Relaxed structures from a DFT study of an ordered monolayer of the sulfonic acid C4H10O3S (R-SO3H → RSO3* + H*, R = butyl, H* on a surface anion) on bare AlN(10-10)

They can include metastable forms, forms that only their symmetry keeps from distorting, and reference structures, such as a clean host or a free molecule. Many lattices were held, and may come from another functional. Learned potentials proposed many of the starting structures, and made any amorphous part.

A slab (24 Al, 8 C, 20 H, 24 N, 6 O and 2 S atoms), relaxed in rev-vdW-DF2 with the first 24 atoms held:
84
Lattice="-7.8182 1.4622 0 -0.3952 -5.8486 0 0 0 36" pbc="T T F"
N -2.651 -4.917 1
N -7.731 -1.993 1
N -4.993 -0.531 1
Al -6.907 -3.536 1.201
Al -4.17 -2.074 1.201
Al -1.432 -0.612 1.201
Al -1.557 -3.671 1.763
N -5.19 -3.458 1.84
N -2.452 -1.996 1.84
Al -6.638 -0.746 1.763
Al -3.9 0.716 1.763
N -7.532 0.928 1.84
N -1.293 -4.165 3.64
N -6.374 -1.241 3.64
N -3.636 0.221 3.64
Al -0.405 -5.829 3.68
Al -5.485 -2.905 3.68
Al -2.747 -1.443 3.68
Al -2.936 -4.384 4.512
N -6.57 -4.168 4.535
Al -0.198 -2.921 4.512
N -3.832 -2.706 4.535
N -1.094 -1.244 4.535
Al -5.279 0.003 4.512
N -2.667 -4.895 6.341
Al -4.111 -2.18 6.341
N -7.748 -1.973 6.33
Al -1.376 -0.721 6.342
N -5.001 -0.501 6.332
Al -6.846 -3.648 6.351
Al -4.311 -5.103 7.246
Al -1.565 -3.659 7.247
N -5.188 -3.426 7.234
N -2.463 -1.976 7.247
Al -6.657 -0.713 7.216
N -7.563 0.958 7.238
Al -5.52 -2.926 9.049
Al -2.743 -1.446 9.032
N -6.37 -1.235 9
Al -8.171 -4.365 9.074
N -1.297 -4.173 9.082
N -3.634 0.212 9.084
N -6.568 -4.145 9.887
N -3.82 -2.724 9.891
Al -7.971 -1.483 9.915
N -1.075 -1.288 9.889
Al -5.356 0.096 9.866
Al -2.942 -4.383 9.951
H -3.952 -2.396 10.861
H -1.265 -1.067 10.883
O -5.282 -0.659 11.552
O -2.659 -4.683 11.702
O -7.539 -1.625 11.707
H -5.881 -3.424 12.537
S -6.34 -1.146 12.509
O -2.435 -1.113 12.569
S -2.524 0.296 12.95
C -5.62 -2.611 13.235
H -4.532 -2.435 13.193
H -0.649 -5.588 13.539
O -6.718 -0.172 13.495
O -4.127 -5.132 13.626
H -1.454 -4.017 13.892
C -1.533 -5.113 13.99
C -6.093 -2.853 14.671
H -6.129 -3.945 14.821
H -7.121 -2.476 14.8
H -2.185 -1.657 15.068
H -0.442 -1.639 15.347
C -1.757 -5.537 15.444
H -5.054 -1.135 15.488
H -4.183 -2.67 15.64
C -5.184 -2.208 15.717
C -1.395 -1.2 15.689
H -2.694 -5.077 15.808
H -0.938 -5.094 16.04
C -5.735 -2.385 17.131
H -6.711 -1.883 17.239
C -1.637 -1.533 17.16
H -1.67 -2.621 17.327
H -5.88 -3.453 17.368
H -2.595 -1.112 17.51
H -0.839 -1.12 17.799
H -5.057 -1.963 17.888

A slab (24 Al, 8 C, 20 H, 24 N, 6 O and 2 S atoms), relaxed in rev-vdW-DF2 with the first 24 atoms held:
84
Lattice="8.2133 4.3864 0 -2.3426 4.3864 0 0 0 36" pbc="T T F"
N 0.482 2.393 1
N 3.22 3.856 1
N 5.958 5.318 1
Al 1.306 0.851 1.201
Al 4.044 2.313 1.201
Al 6.782 3.775 1.201
Al -1.162 2.178 1.763
Al 1.576 3.64 1.763
N -2.057 3.853 1.84
Al 4.313 5.102 1.763
N 0.681 5.315 1.84
N 3.419 6.777 1.84
N -0.898 1.683 3.64
N 1.839 3.146 3.64
N 4.577 4.608 3.64
Al -0.01 0.019 3.68
Al 2.728 1.481 3.68
Al 5.466 2.944 3.68
Al 0.197 2.927 4.512
Al 2.935 4.389 4.512
N -0.699 4.605 4.535
Al 5.672 5.851 4.512
N 2.039 6.067 4.535
N 4.776 7.529 4.535
Al 1.362 0.743 6.338
Al 4.102 2.208 6.343
N 0.477 2.422 6.332
N 3.205 3.883 6.344
N 5.94 5.337 6.332
Al 6.839 3.659 6.352
Al 1.564 3.665 7.237
N -2.055 3.883 7.223
Al 7.034 6.586 7.222
N 3.386 6.8 7.24
Al 4.303 5.135 7.256
N 0.665 5.341 7.251
Al 2.722 1.485 9.03
N -0.886 1.669 9.013
Al 5.816 8.738 9.047
Al 5.527 2.969 9.069
N 1.842 3.153 9.085
N 4.581 4.611 9.08
Al 0.172 2.908 9.888
Al 2.942 4.426 9.935
N -0.682 4.576 9.891
Al 5.665 5.93 9.918
N 2.031 6.074 9.894
N 4.789 7.504 9.864
H -0.82 4.825 10.883
H 1.834 6.364 10.866
O 0.245 2.257 11.606
O 3.268 4.08 11.681
O 6.2 5.67 11.72
S -0.67 1.336 12.394
O 8.144 4.433 12.606
O 1.132 4.791 12.682
H 2.863 6.857 12.764
S 2.532 4.529 12.978
H 4.377 5.993 13.145
C 3.314 6.085 13.411
H -1.008 3.228 13.695
C -0.899 2.164 13.952
O 2.843 3.57 14.016
H 6.357 6.176 14.348
H 1.226 2.001 14.363
H 5.423 4.141 14.595
C 0.269 1.904 14.901
C 3.1 6.404 14.89
H 4.69 7.871 14.922
H 2.024 6.357 15.127
C 5.971 3.414 15.22
H 0.211 0.872 15.288
H 3.609 5.644 15.509
H 0.346 3.926 15.645
C 0.253 2.906 16.059
H 2.36 2.72 16.537
H -0.724 2.863 16.581
C 5.814 3.776 16.696
H 6.198 4.788 16.907
C 1.388 2.643 17.048
H 4.755 3.748 16.998
H 4.022 7.455 17.339
H 1.311 1.633 17.484
H 1.378 3.369 17.876

A slab (24 Al, 8 C, 20 H, 24 N, 6 O and 2 S atoms), relaxed in rev-vdW-DF2 with the first 24 atoms held:
84
Lattice="-7.8182 1.4622 0 -0.3952 -5.8486 0 0 0 36" pbc="T T F"
N -2.651 -4.917 1
N -7.731 -1.993 1
N -4.993 -0.531 1
Al -6.907 -3.536 1.201
Al -4.17 -2.074 1.201
Al -1.432 -0.612 1.201
Al -1.557 -3.671 1.763
N -5.19 -3.458 1.84
N -2.452 -1.996 1.84
Al -6.638 -0.746 1.763
Al -3.9 0.716 1.763
N -7.532 0.928 1.84
N -1.293 -4.165 3.64
N -6.374 -1.241 3.64
N -3.636 0.221 3.64
Al -0.405 -5.829 3.68
Al -5.485 -2.905 3.68
Al -2.747 -1.443 3.68
Al -2.936 -4.384 4.512
N -6.57 -4.168 4.535
Al -0.198 -2.921 4.512
N -3.832 -2.706 4.535
N -1.094 -1.244 4.535
Al -5.279 0.003 4.512
N -2.666 -4.885 6.334
Al -6.853 -3.649 6.34
N -7.745 -1.973 6.327
Al -1.375 -0.712 6.341
N -4.999 -0.508 6.344
Al -4.107 -2.189 6.356
Al -1.576 -3.632 7.224
N -5.221 -3.442 7.229
N -2.452 -1.948 7.24
Al -6.647 -0.736 7.231
N -7.544 0.943 7.246
Al -4.303 -5.103 7.256
Al -0.403 -5.833 9.03
N -1.285 -4.171 9.024
N -6.385 -1.255 9.049
Al -5.439 -2.913 9.051
Al -2.783 -1.457 9.071
N -3.609 0.244 9.096
N -3.848 -2.681 9.849
N -6.55 -4.218 9.89
Al -2.965 -4.241 9.9
Al -0.208 -2.922 9.886
N -1.079 -1.263 9.915
Al -5.252 -0.051 9.938
H -6.673 -3.945 10.878
H -1.28 -1.001 10.895
O -7.944 -2.042 11.632
O -2.39 -4.458 11.674
O -5.274 -0.404 11.697
S -1.102 -4.349 12.432
O -3.029 -1.046 12.488
O -0.529 -5.622 12.794
S -4.431 -0.943 12.856
O -5.042 -2.134 13.421
H -4.712 -4.528 13.492
H -1.708 -2.368 13.459
C -1.467 -3.367 13.86
C -4.604 0.399 14.028
H -2.395 -3.792 14.273
H -7.17 -1.771 14.336
H -5.682 0.47 14.256
C -0.314 -3.361 14.861
H -2.694 0.044 14.964
C -3.749 0.171 15.27
H -8.08 -2.878 15.371
H -0.45 -1.267 15.357
H -4.067 -3.564 15.743
H -4.04 -0.776 15.762
C -0.499 -2.237 15.886
C -4.258 -4.52 16.267
H -1.508 -2.296 16.334
H -5.299 -4.453 16.634
H -6.245 -0.797 16.562
C -7.26 -0.83 16.989
H -2.251 -4.73 17.097
C -3.298 -4.682 17.446
H -7.343 -1.765 17.568
H -7.362 0.011 17.692
H -3.107 0.235 17.999
H -3.378 -3.844 18.156

A slab (24 Al, 8 C, 20 H, 24 N, 6 O and 2 S atoms), relaxed in rev-vdW-DF2 with the first 24 atoms held:
84
Lattice="-7.8182 1.4622 0 -0.3952 -5.8486 0 0 0 36" pbc="T T F"
N -2.651 -4.917 1
N -7.731 -1.993 1
N -4.993 -0.531 1
Al -6.907 -3.536 1.201
Al -4.17 -2.074 1.201
Al -1.432 -0.612 1.201
Al -1.557 -3.671 1.763
N -5.19 -3.458 1.84
N -2.452 -1.996 1.84
Al -6.638 -0.746 1.763
Al -3.9 0.716 1.763
N -7.532 0.928 1.84
N -1.293 -4.165 3.64
N -6.374 -1.241 3.64
N -3.636 0.221 3.64
Al -0.405 -5.829 3.68
Al -5.485 -2.905 3.68
Al -2.747 -1.443 3.68
Al -2.936 -4.384 4.512
N -6.57 -4.168 4.535
Al -0.198 -2.921 4.512
N -3.832 -2.706 4.535
N -1.094 -1.244 4.535
Al -5.279 0.003 4.512
N -2.665 -4.895 6.333
Al -6.851 -3.643 6.342
Al -4.114 -2.183 6.344
N -7.741 -1.965 6.328
N -5.01 -0.508 6.342
Al -1.371 -0.723 6.351
Al -1.57 -3.637 7.225
N -5.202 -3.44 7.247
N -2.483 -1.967 7.238
Al -6.66 -0.718 7.241
Al -3.906 0.731 7.242
N -7.535 0.963 7.237
N -1.28 -4.156 9.017
Al -5.494 -2.911 9.031
Al -2.692 -1.435 9.071
N -6.382 -1.255 9.065
Al -0.05 -0.009 9.059
N -3.633 0.224 9.08
Al -2.892 -4.383 9.909
N -6.563 -4.195 9.893
Al -0.263 -2.832 9.901
N -3.826 -2.735 9.886
N -1.095 -1.23 9.895
Al -5.29 -0.004 9.916
H -6.682 -3.901 10.877
H -3.994 -2.457 10.866
O -7.963 -2.076 11.639
O -5.109 -0.619 11.613
O -2.429 -4.441 11.686
S -1.211 -4.161 12.519
O -5.229 -4.251 12.604
S -4.776 0.17 12.9
H -1.895 -1.984 13.1
O -0.723 -5.314 13.222
H -7.036 0.058 13.426
O -3.561 -0.354 13.486
C -1.666 -2.894 13.681
C -6.131 -0.229 13.979
H -3.756 -3.224 14.075
H -6.1 -1.324 14.114
H -0.728 -2.735 14.235
C -2.803 -3.302 14.619
H -2.689 -4.36 14.915
H -6.295 -4.226 15.039
C -6.006 0.552 15.285
H -2.794 -1.355 15.562
H -0.312 -0.805 15.616
H -5.089 0.246 15.819
C -2.832 -2.413 15.869
H -4.995 -2.438 16.137
C -7.229 0.368 16.183
H -7.342 -0.702 16.442
H -1.93 -2.606 16.478
C -4.081 -2.657 16.715
H -4.144 -3.707 17.045
H -7.458 -3.573 17.223
C -7.144 1.201 17.462
H -4.09 -2.02 17.613
H -0.22 -0.398 18.09
H -6.262 0.926 18.063

A slab (16 Al, 4 C, 10 H, 16 N, 3 O and 1 S atoms), relaxed in rev-vdW-DF2 with the first 16 atoms held:
50
Lattice="-5.0804 2.9243 0 -0.3952 -5.8486 0 0 0 36" pbc="T T F"
N -4.994 -0.531 1
N -2.256 0.931 1
Al -4.17 -2.074 1.201
Al -1.432 -0.612 1.201
Al -1.557 -3.671 1.763
N -2.452 -1.996 1.84
Al -3.9 0.716 1.763
N -4.794 2.39 1.84
N -1.293 -4.165 3.64
N -3.636 0.221 3.64
Al -0.405 -5.829 3.68
Al -2.747 -1.443 3.68
Al -2.936 -4.384 4.512
Al -0.198 -2.921 4.512
N -3.832 -2.706 4.535
N -1.094 -1.244 4.535
Al -4.112 -2.179 6.344
Al -1.372 -0.727 6.349
N -5.012 -0.505 6.334
N -2.264 0.953 6.335
Al -1.57 -3.65 7.245
N -2.471 -1.981 7.237
Al -3.917 0.748 7.218
N -4.804 2.43 7.241
N -3.641 0.213 9.013
N -1.291 -4.171 9.098
Al -2.696 -1.434 9.052
Al -0.043 -0.018 9.067
Al -0.232 -2.824 9.869
N -3.812 -2.734 9.88
N -1.099 -1.237 9.913
Al -2.561 1.434 9.896
H -3.962 -2.418 10.849
O -4.725 -0.411 11.602
O -2.724 1.034 11.713
H -0.393 -0.936 12.392
S -3.807 0.361 12.524
C -4.812 1.669 13.221
H -2.063 -2.741 13.343
H -4.505 -3.366 13.469
O -3.261 -0.475 13.558
H -0.821 -3.832 13.972
C -1.423 -2.94 14.219
C -0.503 -1.738 14.453
H -1.108 -0.879 14.789
H -2.878 -4.151 15.308
H -4.867 0.955 15.26
C -2.285 -3.234 15.446
H -2.977 -2.4 15.651
H -1.659 -3.38 16.343

A slab (16 Al, 4 C, 10 H, 16 N, 3 O and 1 S atoms), relaxed in rev-vdW-DF2 with the first 16 atoms held:
50
Lattice="-5.0804 2.9243 0 -0.3952 -5.8486 0 0 0 36" pbc="T T F"
N -4.994 -0.531 1
N -2.256 0.931 1
Al -4.17 -2.074 1.201
Al -1.432 -0.612 1.201
Al -1.557 -3.671 1.763
N -2.452 -1.996 1.84
Al -3.9 0.716 1.763
N -4.794 2.39 1.84
N -1.293 -4.165 3.64
N -3.636 0.221 3.64
Al -0.405 -5.829 3.68
Al -2.747 -1.443 3.68
Al -2.936 -4.384 4.512
Al -0.198 -2.921 4.512
N -3.832 -2.706 4.535
N -1.094 -1.244 4.535
Al -4.107 -2.189 6.349
Al -1.377 -0.719 6.344
N -5.007 -0.512 6.335
N -2.268 0.961 6.335
Al -1.567 -3.649 7.246
N -2.454 -1.973 7.236
Al -3.918 0.748 7.219
N -4.823 2.42 7.24
N -3.626 0.219 9.014
N -1.287 -4.17 9.099
Al -5.436 -2.899 9.067
Al -2.784 -1.483 9.051
Al -2.996 -4.303 9.867
N -3.835 -2.702 9.91
N -1.083 -1.277 9.877
Al -5.24 0.004 9.901
H -1.264 -0.982 10.847
O -2.481 0.763 11.596
O -4.818 -0.048 11.724
H -4.719 -3.215 12.413
S -3.623 0.415 12.525
C -4.059 1.976 13.263
O -3.243 -0.551 13.519
H -3.498 -3.5 13.672
H -0.982 -1.472 13.913
H -1.151 -4.865 14.125
C -5.136 1.875 14.337
C -0.742 -5.511 14.924
H -4.793 1.193 15.135
H -4.873 -2.116 15.235
H -2.276 -0.159 15.807
C -1.313 0.28 16.107
H -1.901 -4.562 16.511
H -0.898 -0.333 16.924

A slab (16 Al, 4 C, 10 H, 16 N, 3 O and 1 S atoms), relaxed in rev-vdW-DF2 with the first 16 atoms held:
50
Lattice="-5.0804 2.9243 0 -0.3952 -5.8486 0 0 0 36" pbc="T T F"
N -4.994 -0.531 1
N -2.256 0.931 1
Al -4.17 -2.074 1.201
Al -1.432 -0.612 1.201
Al -1.557 -3.671 1.763
N -2.452 -1.996 1.84
Al -3.9 0.716 1.763
N -4.794 2.39 1.84
N -1.293 -4.165 3.64
N -3.636 0.221 3.64
Al -0.405 -5.829 3.68
Al -2.747 -1.443 3.68
Al -2.936 -4.384 4.512
Al -0.198 -2.921 4.512
N -3.832 -2.706 4.535
N -1.094 -1.244 4.535
Al -1.377 -0.718 6.342
N -5.006 -0.513 6.336
N -2.268 0.961 6.333
Al -4.107 -2.189 6.351
Al -1.568 -3.65 7.245
N -2.452 -1.972 7.236
Al -3.916 0.748 7.22
N -4.824 2.418 7.24
N -3.62 0.222 9.016
N -1.296 -4.174 9.097
Al -5.441 -2.901 9.068
Al -2.777 -1.481 9.051
Al -3.005 -4.288 9.87
N -3.84 -2.69 9.9
N -1.076 -1.289 9.891
Al -5.235 -0.014 9.895
H -1.253 -0.991 10.861
O -2.514 0.84 11.622
O -4.782 -0.161 11.702
S -3.608 0.317 12.519
H -4.438 2.497 12.659
O -3.112 -0.688 13.419
C -4.243 1.72 13.421
H -0.124 -1.556 13.836
H -2.822 -3.14 14.034
C -3.678 -3.649 14.507
H -4.875 -1.889 14.896
H -2.893 1.332 15.068
C -4.383 -2.691 15.473
H -2.645 -1.481 15.956
H -4.788 2.609 16.004
C -3.41 -2.077 16.478
H -2.895 -2.858 17.061
H -3.929 -1.416 17.188

A slab (40 Al, 8 C, 20 H, 40 N, 6 O and 2 S atoms), relaxed in rev-vdW-DF2 with the first 40 atoms held:
116
Lattice="-13.2937 -1.4621 0 -0.3952 -5.8486 0 0 0 36" pbc="T T F"
N -5.389 -6.379 1
N -13.207 -4.917 1
N -2.651 -4.917 1
N -10.469 -3.455 1
N -7.731 -1.993 1
Al -12.383 -6.46 1.201
Al -9.645 -4.998 1.201
Al -6.907 -3.536 1.201
Al -4.17 -2.074 1.201
Al -1.432 -0.612 1.201
N -10.665 -6.383 1.84
Al -4.295 -5.133 1.763
N -7.927 -4.92 1.84
Al -12.113 -3.671 1.763
Al -1.557 -3.671 1.763
N -5.19 -3.458 1.84
Al -9.376 -2.209 1.763
N -13.008 -1.996 1.84
N -2.452 -1.996 1.84
Al -6.638 -0.747 1.763
N -4.031 -5.627 3.64
N -11.849 -4.165 3.64
N -1.293 -4.165 3.64
N -9.112 -2.703 3.64
N -6.374 -1.241 3.64
Al -10.961 -5.829 3.68
Al -0.405 -5.829 3.68
Al -8.223 -4.367 3.68
Al -5.485 -2.905 3.68
Al -2.747 -1.443 3.68
N -12.045 -7.092 4.535
Al -5.674 -5.846 4.512
N -9.308 -5.63 4.535
Al -2.936 -4.384 4.512
N -6.57 -4.168 4.535
Al -10.754 -2.921 4.512
Al -0.198 -2.921 4.512
N -3.832 -2.706 4.535
Al -8.017 -1.459 4.512
N -1.094 -1.244 4.535
Al -12.313 -6.579 6.35
N -5.403 -6.362 6.329
Al -9.588 -5.107 6.343
N -13.211 -4.899 6.33
N -2.667 -4.89 6.347
N -10.479 -3.426 6.334
Al -4.111 -2.189 6.349
N -7.753 -1.973 6.335
Al -1.374 -0.717 6.345
Al -6.852 -3.646 6.35
Al -7.054 -6.569 7.227
N -10.667 -6.358 7.242
Al -4.336 -5.106 7.22
N -7.957 -4.893 7.236
Al -12.12 -3.64 7.222
Al -1.558 -3.638 7.213
N -5.203 -3.431 7.225
N -13.032 -1.97 7.242
N -2.452 -1.965 7.245
Al -9.387 -2.191 7.259
N -11.838 -4.165 9.019
N -6.374 -1.246 9.016
Al -13.631 -7.294 9.067
Al -10.986 -5.869 9.057
N -4.042 -5.655 9.073
Al -8.166 -4.366 9.066
N -1.272 -4.176 9.073
Al -5.487 -2.93 9.083
N -9.117 -2.717 9.115
Al -2.788 -1.477 9.067
Al -3.016 -4.259 9.663
N -12.041 -7.085 9.917
Al -5.751 -5.785 9.893
N -9.29 -5.668 9.886
Al -13.454 -4.381 9.888
N -6.562 -4.168 9.886
Al -10.819 -2.848 9.906
N -3.833 -2.716 9.89
Al -7.976 -1.473 9.916
N -1.088 -1.265 9.89
H -9.423 -5.353 10.858
H -1.214 -1.01 10.882
O -5.291 -0.604 11.641
O -13.089 -4.488 11.687
O -10.771 -3.626 11.653
O -7.572 -1.55 11.733
H -5.77 -3.457 11.878
H -11.122 -6.302 12.348
H -3.703 -4.789 12.404
S -11.896 -4.113 12.543
S -6.295 -1.3 12.519
H -3.593 -2.329 12.651
C -5.652 -2.924 12.843
C -11.383 -5.675 13.22
C -3.665 -4.348 13.422
H -1.561 -3.787 13.355
C -4.212 -2.918 13.35
H -12.317 -6.087 13.641
H -6.361 -3.365 13.566
O -12.248 -3.178 13.575
O -6.942 -6.42 13.733
H -9.361 -5.168 13.849
H -1.849 -5.438 13.964
H -4.337 -4.979 14.031
C -2.238 -4.407 13.963
H -9.174 -1.75 14.158
C -10.295 -5.565 14.283
H -4.154 -2.442 14.345
C -9.637 -1.091 14.914
H -2.192 -4.031 14.999
H -10.624 -4.856 15.062
H -10.602 -1.559 15.178
H -8.18 -6.376 15.915
C -8.749 -1.001 16.153
H -8.541 -2.001 16.564
H -9.634 -6.259 16.944

A slab (40 Al, 8 C, 20 H, 40 N, 6 O and 2 S atoms), relaxed in rev-vdW-DF2 with the first 40 atoms held:
116
Lattice="-13.2937 -1.4621 0 -0.3952 -5.8486 0 0 0 36" pbc="T T F"
N -5.389 -6.379 1
N -13.207 -4.917 1
N -2.651 -4.917 1
N -10.469 -3.455 1
N -7.731 -1.993 1
Al -12.383 -6.46 1.201
Al -9.645 -4.998 1.201
Al -6.907 -3.536 1.201
Al -4.17 -2.074 1.201
Al -1.432 -0.612 1.201
N -10.665 -6.383 1.84
Al -4.295 -5.133 1.763
N -7.927 -4.92 1.84
Al -12.113 -3.671 1.763
Al -1.557 -3.671 1.763
N -5.19 -3.458 1.84
Al -9.376 -2.209 1.763
N -13.008 -1.996 1.84
N -2.452 -1.996 1.84
Al -6.638 -0.747 1.763
N -4.031 -5.627 3.64
N -11.849 -4.165 3.64
N -1.293 -4.165 3.64
N -9.112 -2.703 3.64
N -6.374 -1.241 3.64
Al -10.961 -5.829 3.68
Al -0.405 -5.829 3.68
Al -8.223 -4.367 3.68
Al -5.485 -2.905 3.68
Al -2.747 -1.443 3.68
N -12.045 -7.092 4.535
Al -5.674 -5.846 4.512
N -9.308 -5.63 4.535
Al -2.936 -4.384 4.512
N -6.57 -4.168 4.535
Al -10.754 -2.921 4.512
Al -0.198 -2.921 4.512
N -3.832 -2.706 4.535
Al -8.017 -1.459 4.512
N -1.094 -1.244 4.535
Al -12.323 -6.577 6.348
Al -9.589 -5.103 6.341
N -13.214 -4.898 6.334
N -2.663 -4.888 6.328
N -10.49 -3.431 6.334
N -7.746 -1.983 6.327
Al -1.372 -0.717 6.342
N -5.401 -6.35 6.351
Al -6.842 -3.657 6.355
Al -4.109 -2.183 6.357
N -10.674 -6.345 7.236
Al -4.302 -5.083 7.227
N -7.948 -4.913 7.235
Al -12.128 -3.652 7.245
Al -1.57 -3.639 7.221
Al -9.396 -2.179 7.217
N -13.027 -1.982 7.235
N -2.454 -1.957 7.239
Al -6.663 -0.742 7.227
N -5.207 -3.419 7.253
Al -13.644 -7.29 9.049
Al -8.182 -4.361 9.046
N -1.295 -4.18 9.017
N -9.116 -2.715 9.012
Al -10.996 -5.87 9.06
N -4.004 -5.625 9.073
N -11.85 -4.176 9.096
Al -5.455 -2.931 9.143
Al -2.776 -1.479 9.06
N -6.397 -1.268 9.086
Al -5.734 -5.74 9.707
N -12.045 -7.093 9.901
N -9.294 -5.655 9.875
Al -2.967 -4.277 9.873
N -6.574 -4.185 9.905
Al -0.212 -2.968 9.912
Al -10.79 -2.832 9.866
N -3.819 -2.686 9.921
Al -8.055 -1.487 9.907
N -1.066 -1.28 9.89
H -9.44 -5.339 10.844
H -1.203 -0.939 10.852
O -2.431 -4.767 11.624
O -10.22 -3.357 11.593
O -0.351 -3.435 11.724
O -8.25 -1.866 11.722
H -2.709 -2.057 12.014
H -11.153 -6.611 12.37
S -1.519 -3.965 12.531
S -9.31 -2.586 12.527
C -2.443 -2.512 12.986
H -4.734 -1.073 12.963
H -4.348 -3.506 13.212
C -10.375 -1.342 13.232
O -8.737 -3.423 13.54
H -1.731 -1.868 13.53
H -11.223 -1.925 13.634
O -1.099 -4.734 13.668
C -3.719 -2.792 13.773
H -9.228 -5.817 13.9
C -4.492 -1.481 13.964
H -11.386 -4.626 14.085
C -10.101 -6.348 14.313
H -6.437 -2.406 14.306
H -3.835 -0.735 14.449
H -3.481 -3.247 14.749
C -5.774 -1.661 14.771
H -6.33 -0.713 14.845
C -11.097 -5.331 14.886
H -9.342 -1.161 15.118
H -12.025 -5.851 15.179
H -9.596 -4.047 15.811
H -5.551 -2.001 15.796
C -10.525 -4.572 16.083
H -11.241 -3.825 16.46
H -10.297 -5.261 16.912

A slab (40 Al, 8 C, 20 H, 40 N, 6 O and 2 S atoms), relaxed in rev-vdW-DF2 with the first 40 atoms held:
116
Lattice="-1.9475 10.235 0 -7.8182 1.4622 0 0 0 36" pbc="T T F"
N -2.256 0.931 1
N -7.336 3.856 1
N -4.598 5.318 1
N -1.861 6.78 1
N -6.941 9.704 1
Al -6.512 2.313 1.201
Al -3.774 3.775 1.201
Al -1.037 5.237 1.201
Al -6.117 8.161 1.201
Al -3.379 9.623 1.201
Al -1.162 2.178 1.763
N -4.794 2.39 1.84
N -2.057 3.852 1.84
Al -6.243 5.102 1.763
Al -3.505 6.564 1.763
N -7.137 6.777 1.84
N -4.399 8.239 1.84
Al -8.585 9.489 1.763
Al -5.847 10.951 1.763
N -9.48 11.163 1.84
N -0.898 1.683 3.64
N -5.979 4.608 3.64
N -3.241 6.07 3.64
N -8.321 8.994 3.64
N -5.583 10.456 3.64
Al -0.01 0.019 3.68
Al -5.09 2.944 3.68
Al -2.352 4.406 3.68
Al -7.433 7.33 3.68
Al -4.695 8.792 3.68
Al -2.541 1.465 4.512
N -6.175 1.681 4.535
N -3.437 3.143 4.535
Al -7.621 4.389 4.512
Al -4.884 5.851 4.512
N -8.517 6.067 4.535
Al -2.146 7.314 4.512
N -5.78 7.529 4.535
N -3.042 8.991 4.535
Al -7.226 10.238 4.512
N -2.271 0.959 6.347
Al -6.451 2.197 6.349
Al -3.711 3.665 6.349
N -7.344 3.877 6.329
Al -0.98 5.135 6.343
N -4.601 5.348 6.338
N -1.885 6.802 6.336
Al -3.327 9.511 6.346
N -6.953 9.718 6.329
Al -6.053 8.041 6.354
Al -3.933 0.738 7.222
Al -1.164 2.216 7.216
N -4.803 2.415 7.218
Al -6.249 5.129 7.227
N -7.161 6.795 7.232
Al -8.604 9.512 7.219
N -9.51 11.184 7.233
N -2.06 3.89 7.251
Al -3.521 6.59 7.26
N -4.405 8.271 7.257
N -5.969 4.603 9.017
N -8.321 8.983 9.016
Al -7.765 1.481 9.053
N -0.88 1.673 9.071
Al -5.086 2.919 9.07
Al -2.389 4.38 9.077
N -3.235 6.072 9.121
Al -7.371 7.334 9.054
Al -4.741 8.731 9.089
N -5.588 10.424 9.076
Al -2.619 1.592 9.664
N -6.166 1.68 9.861
N -3.442 3.137 9.892
Al -7.572 4.375 9.902
Al -4.95 5.898 9.925
N -8.501 6.029 9.897
Al -2.121 7.34 9.892
N -5.782 7.502 9.908
N -3.035 8.984 9.917
Al -7.292 10.307 9.881
H -8.654 6.308 10.877
H -3.166 9.259 10.903
O -7.183 4.172 11.699
O -4.974 5.26 11.7
O -1.619 7.064 11.662
O -7.271 9.73 11.667
H -5.189 2.368 11.8
H -2.962 1.238 12.451
S -5.931 4.438 12.521
H -7.148 7.17 12.488
S -8.348 9.144 12.533
H -3.174 3.678 12.679
C -5.164 2.866 12.786
H -5.108 9.119 13.23
H -4.869 7.374 13.342
C -7.614 7.728 13.317
C -3.756 3.028 13.354
C -3.055 1.674 13.47
H -5.849 2.328 13.464
O -8.879 10.077 13.49
H -1.06 2.539 13.604
H -8.476 7.162 13.706
O -6.254 5.054 13.779
C -5.166 8.263 13.924
H -3.691 0.969 14.034
H -1.135 0.832 14.097
C -1.678 1.79 14.12
H -3.797 3.513 14.345
C -6.604 8.073 14.414
H -3.172 8.578 14.762
H -6.949 8.96 14.974
H -6.621 7.23 15.123
C -4.21 8.457 15.1
H -1.77 2.099 15.174
H -4.481 9.345 15.696
H -4.248 7.585 15.775
